Compound & Symmetry & Theory & Result \\
\hline
SrV$_{2}$F$_{6}$ & P$\bar{3}$1m & r2SCAN+U & root-mean-square displacement of Sr along one axis at 298 K 0.098 Å; root-mean-square displacement of V along one axis at 298 K 0.096 Å; root-mean-square displacement of F along one axis at 298 K 0.131 Å \\
LiTl$_{2}$CuSe$_{4}$ & I$\bar{4}$ & r2SCAN+rVV10 & root-mean-square displacement of Li along one axis at 298 K 0.156 Å; root-mean-square displacement of Tl along one axis at 298 K 0.138 Å; root-mean-square displacement of Cu along one axis at 298 K 0.146 Å; root-mean-square displacement of Se along one axis at 298 K 0.126 Å \\
Mg3B7O13F & R3c & r²SCAN & root-mean-square displacement of Mg along one axis at 298 K 0.073 Å; root-mean-square displacement of B along one axis at 298 K 0.061 Å; root-mean-square displacement of O along one axis at 298 K 0.065 Å; root-mean-square displacement of F along one axis at 298 K 0.091 Å \\
Ba$_{2}$Mg$_{3}$Si$_{4}$ & C2/m & r²SCAN & root-mean-square displacement of Ba along one axis at 298 K 0.090 Å; root-mean-square displacement of Mg along one axis at 298 K 0.098 Å; root-mean-square displacement of Si along one axis at 298 K 0.090 Å \\
ThCr2Si2-type LaPd$_{2}$As$_{2}$ & - & r²SCAN & root-mean-square displacement of La along one axis at 298 K 0.089 Å; root-mean-square displacement of Pd along one axis at 298 K 0.137 Å; root-mean-square displacement of As along one axis at 298 K 0.107 Å \\
NaC$_{2}$O$_{2}$ & P2$_{1}$/c & r²SCAN & root-mean-square displacement of Na along one axis at 298 K 0.132 Å; root-mean-square displacement of C along one axis at 298 K 0.109 Å; root-mean-square displacement of O along one axis at 298 K 0.133 Å \\
Y$_{2}$CoIn$_{8}$ & P4/mmm & r²SCAN & root-mean-square displacement of Y along one axis at 298 K 0.084 Å; root-mean-square displacement of Co along one axis at 298 K 0.087 Å; root-mean-square displacement of In along one axis at 298 K 0.097 Å \\
Mg$_{2}$CrN$_{3}$ & Cmc2$_{1}$ & r²SCAN & root-mean-square displacement of Mg along one axis at 298 K 0.082 Å; root-mean-square displacement of Cr along one axis at 298 K 0.059 Å; root-mean-square displacement of N along one axis at 298 K 0.076 Å \\
ZrSi2 & Pnma & r²SCAN & root-mean-square displacement of Zr along one axis at 298 K 0.059 Å; root-mean-square displacement of Si along one axis at 298 K 0.072 Å \\
CaRhIn & Pnma & r²SCAN & root-mean-square displacement of Ca along one axis at 298 K 0.104 Å; root-mean-square displacement of Rh along one axis at 298 K 0.102 Å; root-mean-square displacement of In along one axis at 298 K 0.096 Å \\
HfTiSi2O8 & I-4m2 & r²SCAN & root-mean-square displacement of Hf along one axis at 298 K 0.050 Å; root-mean-square displacement of Ti along one axis at 298 K 0.058 Å; root-mean-square displacement of Si along one axis at 298 K 0.053 Å; root-mean-square displacement of O along one axis at 298 K 0.074 Å \\
LaCu$_{2}$O$_{4}$ & C2/c & r²SCAN & root-mean-square displacement of La along one axis at 298 K 0.070 Å; root-mean-square displacement of Cu along one axis at 298 K 0.070 Å; root-mean-square displacement of O along one axis at 298 K 0.082 Å \\
AgInTeSe & Cc & r2SCAN+rVV10 & root-mean-square displacement of Ag along one axis at 298 K 0.199 Å; root-mean-square displacement of In along one axis at 298 K 0.141 Å; root-mean-square displacement of Te along one axis at 298 K 0.145 Å; root-mean-square displacement of Se along one axis at 298 K 0.145 Å \\
SrCo$_{2}$Al$_{9}$ & P6/mmm & r²SCAN & root-mean-square displacement of Sr along one axis at 298 K 0.120 Å; root-mean-square displacement of Co along one axis at 298 K 0.062 Å; root-mean-square displacement of Al along one axis at 298 K 0.082 Å \\
RbRa$_{2}$Ni$_{2}$F$_{9}$ & R3m & r2SCAN+U & root-mean-square displacement of Rb along one axis at 298 K 0.114 Å; root-mean-square displacement of Ra along one axis at 298 K 0.090 Å; root-mean-square displacement of Ni along one axis at 298 K 0.081 Å; root-mean-square displacement of F along one axis at 298 K 0.114 Å \\
NiCr$_{5}$S$_{8}$ & P2/m & r²SCAN & root-mean-square displacement of Ni along one axis at 298 K 0.093 Å; root-mean-square displacement of Cr along one axis at 298 K 0.073 Å; root-mean-square displacement of S along one axis at 298 K 0.076 Å \\
orthorhombic perovskite PrRhO$_{3}$ & - & r²SCAN & root-mean-square displacement of Pr along one axis at 298 K 0.069 Å; root-mean-square displacement of Rh along one axis at 298 K 0.056 Å; root-mean-square displacement of O along one axis at 298 K 0.079 Å \\
Er(SeO$_{3}$)F & P2$_{1}$/c & r²SCAN & root-mean-square displacement of Er along one axis at 298 K 0.071 Å; root-mean-square displacement of Se along one axis at 298 K 0.074 Å; root-mean-square displacement of O along one axis at 298 K 0.096 Å; root-mean-square displacement of F along one axis at 298 K 0.103 Å \\
Ca$_{2}$Ge$_{3}$O$_{8}$ & C2/m & r²SCAN & root-mean-square displacement of Ca along one axis at 298 K 0.073 Å; root-mean-square displacement of Ge along one axis at 298 K 0.061 Å; root-mean-square displacement of O along one axis at 298 K 0.074 Å \\
Fe2P-type Mn2P & P-62m & r²SCAN & root-mean-square displacement of Mn along one axis at 298 K 0.070 Å; root-mean-square displacement of P along one axis at 298 K 0.068 Å \\
ordered Ga$_{0.75}$Al$_{0.25}$N & Pm & r²SCAN & root-mean-square displacement of Ga along one axis at 298 K 0.057 Å; root-mean-square displacement of Al along one axis at 298 K 0.057 Å; root-mean-square displacement of N along one axis at 298 K 0.061 Å \\
Mg$_{2}$GeO$_{4}$ & Imma & r²SCAN & root-mean-square displacement of Mg along one axis at 298 K 0.068 Å; root-mean-square displacement of Ge along one axis at 298 K 0.057 Å; root-mean-square displacement of O along one axis at 298 K 0.067 Å \\
TlAlF$_{4}$ & C2/c & r²SCAN & root-mean-square displacement of Tl along one axis at 298 K 0.168 Å; root-mean-square displacement of Al along one axis at 298 K 0.078 Å; root-mean-square displacement of F along one axis at 298 K 0.118 Å \\
CuS$_{2}$ & Pnnm & r²SCAN & root-mean-square displacement of Cu along one axis at 298 K 0.109 Å; root-mean-square displacement of S along one axis at 298 K 0.094 Å \\
KSbClF$_{3}$ & Pbca & r²SCAN & root-mean-square displacement of K along one axis at 298 K 0.161 Å; root-mean-square displacement of Sb along one axis at 298 K 0.136 Å; root-mean-square displacement of Cl along one axis at 298 K 0.165 Å; root-mean-square displacement of F along one axis at 298 K 0.171 Å \\
K$_{2}$Co(SeO$_{4}$)$_{2}$·2H$_{2}$O & P$\bar{1}$ & r2SCAN+U & root-mean-square displacement of K along one axis at 298 K 0.145 Å; root-mean-square displacement of Co along one axis at 298 K 0.102 Å; root-mean-square displacement of H along one axis at 298 K 0.184 Å; root-mean-square displacement of Se along one axis at 298 K 0.104 Å; root-mean-square displacement of O along one axis at 298 K 0.136 Å \\
Zr$_{3}$Pd$_{3}$Sb$_{4}$ & I$\bar{4}$3d & r²SCAN & root-mean-square displacement of Zr along one axis at 298 K 0.084 Å; root-mean-square displacement of Pd along one axis at 298 K 0.082 Å; root-mean-square displacement of Sb along one axis at 298 K 0.079 Å \\
Na3Sr3GaP4 & P63mc & r2SCAN+rVV10 & root-mean-square displacement of Na along one axis at 298 K 0.154 Å; root-mean-square displacement of Sr along one axis at 298 K 0.103 Å; root-mean-square displacement of Ga along one axis at 298 K 0.091 Å; root-mean-square displacement of P along one axis at 298 K 0.098 Å \\
Cs$_{3}$Re$_{3}$S$_{4}$I$_{4}$ & Fm$\bar{3}$m & r2SCAN+rVV10 & root-mean-square displacement of Cs along one axis at 298 K 0.183 Å; root-mean-square displacement of Re along one axis at 298 K 0.112 Å; root-mean-square displacement of S along one axis at 298 K 0.130 Å; root-mean-square displacement of I along one axis at 298 K 0.168 Å \\
ordered Sc$_{2}$Se$_{0.5}$S$_{2.5}$ & C2/m & r²SCAN & root-mean-square displacement of Sc along one axis at 298 K 0.091 Å; root-mean-square displacement of Se along one axis at 298 K 0.079 Å; root-mean-square displacement of S along one axis at 298 K 0.095 Å \\
HfCuGe & I4/mmm & r²SCAN & root-mean-square displacement of Hf along one axis at 298 K 0.062 Å; root-mean-square displacement of Cu along one axis at 298 K 0.084 Å; root-mean-square displacement of Ge along one axis at 298 K 0.065 Å \\
Pt$_{2}$GaCrO$_{8}$ & Cmmm & r²SCAN & root-mean-square displacement of Pt along one axis at 298 K 0.046 Å; root-mean-square displacement of Ga along one axis at 298 K 0.062 Å; root-mean-square displacement of Cr along one axis at 298 K 0.055 Å; root-mean-square displacement of O along one axis at 298 K 0.070 Å \\